Simulation summary

| Crystal | Space group | Case | Theory | Remark | E$_{form}$ [eV] |
|---|---|---|---|---|---|
| In7GaP7Sb | Cm | neutral P interstitial, 32-atom cell, from the pure elements | r2SCAN-L | doubtful: it includes the strain energy of another functional's geometry | 2.41 |
| Ti$_{2}$TaNbC$_{3}$ (titanium tantalum niobium carbide) | R3m, rhombohedral | Nb$_{i}^{0}$, 28-site supercell, all Δμ = 0 relative to the elemental phases | r²SCAN | doubtful | 5.14 |
| Ti-Ni-Al compound TiNi$_{2}$Al$_{5}$ | I4/mmm, tetragonal | C$_{i}^{0}$, 32-site supercell, all Δμ = 0 relative to the elemental phases | GGA-PBEsol | - | 0.59 |
| Hf3PtS8 | - | neutral Hf vacancy (site 1 of 2) in a sheet, 36-atom cell, from the pure elements | GGA-PBEsol | doubtful | 9.20 |